Task: estimate the scalar-relativistic r2SCAN result for an isolated system of one neutral hydrogen atom and one neutral rhenium atom (lowest electronic state found, head-on collision, by centre-of-mass energy) (remark: not checked against measurements).
Answer: closest-approach distance at 300 eV 0.3707 Å, closest-approach distance at 1000 eV 0.2231 Å and closest-approach distance at 3000 eV 0.1294 Å